Task: estimate the HSE06 hybrid DFT result for Nb$_{Hf}$-Sn$_{Hf}$ in monoclinic hafnium oxide (#14) (charge -2, spin 1/2, about C1 symmetry, nucleus: O with 1 Nb at 2.04 Å and 2 Hf at 2.07 to 2.13 Å, 2.04 Å from the atom with the most spin).
Answer: isotropic part of the ¹⁷O hyperfine tensor 3.33 MHz, anisotropic ¹⁷O hyperfine coupling constant b (A∥ = a + 2b) -4.05 MHz, e²qQ/h for ¹⁷O 1.81 MHz, quadrupolar asymmetry parameter η$_{Q}$ 0.87, spin-up minus spin-down electron count in the atom's Voronoi cell 0.036 electrons and net p-electron spin within the atom's projector augmented-wave sphere 0.007 electrons